Ga2O3 (amorphous), Ga atom (bonded to 5 O; 3.74 Å from the defect) at interstitial H (charge -1; as H on metal; nearest metals Ga at 1.6 Å, Ga at 2.2 Å, Ga at 2.5 Å, Ga at 2.6 Å and Ga at 3.2 Å) by LAK on r2SCAN geometries (remark: such values missed their lab check; a learned potential made the glass; usually not the lowest form at this charge; includes a lasting rearrangement of the glass) → nuclear quadrupole coupling constant C_Q of ⁷¹Ga -17.6 MHz
amorphous InGaZnO_x (In/Ga/Zn molar ratio 3/2/1), Ga atom (bonded to 4 O; 2.87 Å from the defect) at interstitial H (charge -1; as H on metal; nearest metals Zn at 1.8 Å, In at 1.9 Å, Ga at 2.9 Å, Zn at 3.1 Å and In at 3.1 Å) by r²SCAN (remark: such values missed their lab check; a learned potential made the glass; usually not the lowest form at this charge) → nuclear quadrupole coupling constant C_Q of ⁷¹Ga 28.2 MHz, asymmetry ηQ of the quadrupole coupling tensor 0.87
InGaZnO4 (amorphous, low density, 4.75 g/cm³), Ga atom (bonded to 4 O; 3.98 Å from the defect) at interstitial H (charge +1; as a hydroxyl; nearest metals Ga at 2.5 Å, Ga at 2.5 Å, Zn at 2.6 Å, In at 2.9 Å and In at 3.2 Å) by HSE06 on r2SCAN geometries (remark: such values missed their lab check; a learned potential made the glass; the structure isn't a minimum in HSE06) → nuclear quadrupole coupling constant C_Q of ⁷¹Ga 8.3 MHz
amorphous InGaZnO_x (In/Ga/Zn molar ratio 1/3/2), Ga atom (bonded to 4 O; to 5 O without the defect; 3.67 Å from the defect) at an O vacancy (charge 0; the missing O was bonded to 1 In, 1 Ga and 1 Zn; nearest metals Zn at 1.5 Å, Ga at 1.6 Å, In at 2.5 Å, Ga at 3.1 Å and Ga at 3.1 Å) by LAK on r2SCAN geometries (remark: such values missed their lab check; a learned potential made the glass) → nuclear quadrupole coupling constant C_Q of ⁷¹Ga -26.2 MHz